ωB97M-V//r2SCAN+rVV10 gives the ligand transfer F* + SiH4 → H* + SiH3F, which hands H to a top Li atom (originally bonded to 5 F) on LiF surface with (100) orientation (simulation cell with a 1.18 nm² cross-section parallel to the surface) (remark: not checked against measurements) an initial-state adsorption energy E_ads (negative values indicate binding) of -0.23 eV and an energy change of reaction at infinite separation of reactants and products, using the lowest-energy form of the surface found of 1.42 eV.
HSE06-D3(BJ)//r2SCAN+rVV10 with a ωB97M-V cluster correction gives the reaction N-AlMe(NH2)* + NH3 → N-Al(NH2)2* + CH4 (co-reactant's ligand exchange; following N-H* + AlMe3 → N-AlMe2* + CH4 and then N-AlMe2* + NH3 → N-AlMe(NH2)* + CH4; the grafted Al is bonded to one N and two NH2 of the surface) on β-Si3N4(0001) with 6.0 NH2 and 6.0 NH per nm² (1.50 nm² cell) (remark: not checked against measurements) an initial-state adsorption energy ΔE_ads (negative if energetically favourable) of -0.43 eV, a reaction energy from separated reactants to separated products of -0.89 eV, a reaction energy ΔE from non-interacting reactants to adsorbed products, desorption not included of -1.05 eV and an E_des of the gas-phase product of 0.16 eV.